First-principles data

Q: What does mTASK give for FeGa (Pm-3m) (lattice fixed to that of FeAl)?
A: The net magnetization is 1.2 μB/atom.

Task: estimate the AM05 result for LaCo2GeSi (I4mm).
Answer: formation energy -0.7 eV per atom

Q: What does PBE0-1/3 give for Ag2InBSe4 (I-4)?
A: The calculated energy band gap is 2.8 eV.

Q: What does GGA-PBEsol give for ScPO4 (P21/c)?
A: The lowest zone-centre optic mode frequency (negative when imaginary) is -45.36 cm⁻¹, the average high-frequency dielectric constant is 4.637 and the static refractive index n(0) averaged over directions is 2.153.

Task: estimate the GGA-PBEsol result for Ba2Cu3S5 (Cmmm) (+2% biaxial strain in the (001) plane).
Answer: lowest zone-centre optic mode frequency (negative when imaginary) 36.69 cm⁻¹

Task: estimate the r²SCAN result for Ti8Pb3Ge (Imm2).
Answer: calculated energy band gap 0.0 eV

Task: estimate the HSE result for lonsdaleite (C) (P63/mmc).
Answer: calculated energy band gap 4.4 eV
Experiment gives C (phase not stated) a band gap of 5.5 eV (indirect).

Task: estimate the GGA-PBEsol result for Nb4InC2Te (P-6m2).
Answer: bulk modulus 175 GPa

Q: What does GGA-PBEsol give for La2Cr4SiGe3C2 (I4mm) (remark: doubtful: the cells may be in different spin or electronic states, so their differences needn't come from the stated change)?
A: The maximum zone-centre vibrational frequency of the computational cell is 640.7 cm⁻¹.

Task: estimate the B3LYP result for LiCd2GaS4 (I-42m) (on the lattice of LiZn2GaS4).
Answer: calculated Eg (direct) 3.822 eV

Q: What does HSE give for LaInO3 (P63/mmc) (+2.4% biaxial strain parallel to (0001), zero out-of-plane strain)?
A: The calculated energy band gap is 3.5 eV.

Q: What does M06-2X give for AgAlO2 (P63/mmc) (-1.5% equibiaxial strain in (11-20))?
A: The calculated energy band gap is 6.7 eV.
As measured, unstrained AgAlO2 (β, cristobalite type) has a band gap of 2.95 eV.

Q: What does r²SCAN give for Cd3PFI2 (Pm) (remark: doubtful: this method may have relaxed the cell to another structure than the given one)?
A: The average high-frequency dielectric constant is 5.043.

Q: What does evGW0@r²SCAN give for Ga2AlP2As (Imm2)?
A: The calculated energy band gap is 2.2 eV.

Task: estimate the rSCAN result for Ti2IrPtGe2 (P-4m2) (remark: doubtful: it includes the strain energy of another functional's geometry).
Answer: energy relative to the composition-weighted average of TiPtGe and TiIrGe in their F-43m forms -4.447 meV atom⁻¹

Task: estimate the r²SCAN result for NbP2 (C2/m) (+3.6% uniaxial deformation along [010], cell otherwise fixed) (remark: without LO-TO splitting).
Answer: highest phonon wavenumber at q = 0 (without LO–TO splitting) 433 cm⁻¹